1. gas-phase reaction CH3N(CH3)CCH → CH3NCCH + CH3: a collision-limit estimate on r2SCAN-D4//PBE0-D3(BJ) with Lindemann falloff (remark: not checked against measurements) upper-limit log10 k (k in s⁻¹) at 300 °C with 100 Pa of N₂ as bath gas -2.6
2. zinc-blende GaP (F-43m), interstitial P, charge +1, Cs symmetry, local vibrational mode: the 5th highest of 6 found about its light atoms, mostly of atoms other than the defect's P, in a phonon gap: DFT (r2SCAN) (remark: further local modes may be missing) fraction of the mode's kinetic energy on one P atom 2.19 Å from the defect P (larger fraction of 2 such atoms) 0.33, fraction of the mode's kinetic energy on a P atom 2.19 Å from the defect P (smaller fraction of 2 such atoms) 0.31, squared amplitude of the normalized mass-weighted eigenvector on a nearby Ga atom (larger value of 2 such atoms) 0.04, mode kinetic energy fraction on the smaller contributor of 2 nearby Ga atoms 0.04
3. HF adsorbed on Ni/Si-terminated NiSi(111): RPBE//rev-vdW-DF2 (remark: the same calculation in rev-vdW-DF2 missed its lab check on binding energies) ΔG_ads (harmonic approximation, 200 °C, 10 Pa) 0.87 eV, ΔG_ads (harmonic approximation, 300 °C, 10 Pa) 1.06 eV, ΔG_ads (harmonic approximation, 400 °C, 10 Pa) 1.24 eV
4. β-Ga2O3 (C2/m), C on O's site next to interstitial Li, in its lowest form at each charge: hybrid DFT (HSE06) (remark: its two charges lie on unlike sites or axes; not checked against measurements) Fermi level above EV at which the stable charge state changes between +1 and -1, for a hydrostatic volume change of -1.5% 3.359 eV, Fermi level above EV at which the stable charge state changes between +1 and -1, for a hydrostatic volume change of +1.5% 3.288 eV, defect level E(+1/-1) − Ev, (001) biaxial strain of -2% 3.223 eV, defect level E(+1/-1) − Ev, (001) biaxial strain of +2% 3.312 eV, ε(+1/-1) − E_VBM under [100] uniaxial stress at -1% strain 3.309 eV, ε(+1/-1) − E_VBM under [100] uniaxial stress at +1% strain 3.334 eV
5. gaseous HfI3⁻, singlet, anion of: hafnium triiodide: ωB97X-D3(BJ) (remark: a ground state's spin is unsure) harmonic frequency 1 of 6 (lowest to highest) 20 cm⁻¹, harmonic frequency 2 of 6 (lowest to highest) 29 cm⁻¹, harmonic frequency 3 of 6 (lowest to highest) 42 cm⁻¹, harmonic frequency 4 of 6 (lowest to highest) 139 cm⁻¹, harmonic frequency 5 of 6 (lowest to highest) 171 cm⁻¹, harmonic frequency 6 of 6 (lowest to highest) 194 cm⁻¹
6. As substituting for Si at the coincidence interface of C54 TiSi2(001) with Si-terminated 3C-SiC(111), one solute atom per 0.59 nm², matched at 3:7 surface cells, rotated by 10.7°, SiC strained by 1.6% and 1%, with a the shortest axis and c the longest: DFT-PBEsol (remark: the same calculation in r2SCAN missed its lab check; an idealized interface, with no sites tried inside the SiC; includes a transfer of charge that parted faces wouldn't have) change in Griffith work of interfacial separation per solute atom (Rice-Wang, negative if embrittling), solute on the SiC fracture surface -0.51 eV
7. amorphous SiO2 with 4.1 Si-CH3 per nm², one impact of a neutral 25 eV Ar atom, incident along the normal, aimed at a point 0.1 Å from the highest Si atom, on a line that passes 1.28 Å from H 1.7 Å above the top and 1.40 Å from C 0.8 Å above the top, slab at 0 K, depths below the host's highest atom, negative above it: r2SCAN molecular dynamics (remark: the total energy wasn't well conserved; one trajectory, not a mean; a learned potential made the glass) slab kinetic energy at 171.3 fs 8.55 eV, slab kinetic energy at 211.5 fs 8.38 eV
8. bare Cu(111), RuO4 adsorbed on a full inhibitor layer of methanethiol (bound by MeSH → CH3S* + ½ H2; 6.1 per nm²), 1.48 nm² cell: transition-state theory on optB88-vdW//r2SCAN+rVV10 (remark: not checked against measurements; the adsorbed precursor is ionized, so this holds only at about one per cell; with estimated vibrations) Arrhenius activation energy of molecular desorption at 250 °C 0.83 eV, log10[k_des,mol (s⁻¹)] at 150 °C 5.5, log10[k_des,mol (s⁻¹)] at 250 °C 7.4, log10[k_des,mol (s⁻¹)] at 350 °C 8.7